DFT results

## HgMgSe2 in P3m1, Au-on-Mg substitution, 1 in 9
HSE06 results
remark: doubtful
total magnetization of the cell: 1 Bohr magnetons

## CoCuSi2 in Pmc2_1
SevenNet-0 (machine-learned potential) results
remark: doubtful: it relaxed to a cell whose proportions differ from the given one's by over 8%; without LO-TO splitting
top zone-centre optical mode: 371 cm^-1

## TiSi in Cmmm, (100) surface, 10.9 Å film
PBEsol results
density of states within about 0.2 eV of the Fermi energy: 0.642 states/eV per atom

## MgZn2O3(010) slab in Imm2, 4.9 Å film
SevenNet-l3i5 (machine-learned potential) results
surface energy σ: 0.91 J/m^2

## Ga2AlInAs2BiSb in Pm, neutral vacancy on the Sb sublattice, 32-atom cell, from the pure elements
r²SCAN+D4 results
remark: doubtful
ΔEf: 2.42 eV

## ZrTi3Si8 in Amm2, neutral vacancy on the Si sublattice (next to 4 Si and 4 Ti), 36-atom cell, from the pure elements
r²SCAN results
remark: doubtful: it includes the strain energy of another functional's geometry
ΔEf: 1.22 eV

## FePdSi2(001) slab in P2_1, 18.7 Å film
LDA results
remark: doubtful
WF: 4.81 eV

## GeSSe in P3m1, nanosheet, 1 layer
PET-OMat-S+D3(BJ) (machine-learned potential) results
cleavage energy: 0.34 J/m^2

## TaW2(010) slab in Fmmm, 6.9 Å film
PBE results
average nearest-neighbor distance: 2.746 Å
height difference between the highest and lowest nuclei in the film: 4.686 Å
min. internuclear distance: 2.713 Å

## Ga5Al2Sb7 in Imm2
PBEsol results
computed largest energy gap near the Fermi level: 0.347 eV
computed E_gap (HOMO-LUMO): 0.347 eV

## Li8Au4Ga2AsP in Pm
r²SCAN results
remark: doubtful: it includes the strain energy of another functional's geometry
heat of formation: -0.55 eV/atom

## TiCoSi(001) slab in Pnma, 10.3 Å film
rev-vdW-DF2 results
density of states within about 0.2 eV of the Fermi energy: 1.094 states/eV per atom